Calculated properties

| compound | space group | theory | interband ε$_{2}$ at 3 eV | interband ε$_{2}$ at 5 eV |
|---|---|---|---|---|
| Sr$_{2}$ZnGa$_{3}$Al$_{4}$ | No. 115 | DFT (r2SCAN) | 23 | 4.6 |